rhombohedral WSSe [R3m, No. 160] by rev-vdW-DF2 => energy per atom referenced to the P3m1-ordered phase with 13% unlike pairs -4.432 meV/atom